First-principles data

formula, space group, system, functional, remark, result
CsCl-type LiPd, Pm-3m, "(110) facet, 8.3 Å film", GGA-PBE, -, workfunction 3.9 eV
Al4TeSeS2, -, "neutral S vacancy (site 2 of 2) in a sheet, 32-atom cell", HSE06@PBE, doubtful, ionization potential 5.7 eV
TiSSe, P3m1, -, optB88-vdW, -, N(E) within ~0.2 eV of EF 0.239 states/eV per atom; Fermi-surface average of vF 3.579 10⁵ m/s
LaRu3Si2, P6/mmm, "Ba substituting for La, 1 in 9", MACE-MPA-0 (machine-learned potential), -, energy of substitution 1.6 eV